| Compound | Case | Theory | Remark | (+3/+2) charge transition level above the a-In2O3 VBM [eV] |
|---|---|---|---|---|
| near-interfacial V_O defect with one Cl atom added, a-HfO2 on a-In2O3 | within non-crystalline HfO2, 2.0 Å from interface no. 1 | r2SCAN meta-GGA | one site in one model; a metastable level in HSE06; includes a wider rearrangement of the stack; the same calculation in HSE06 missed its lab check | 0.96 |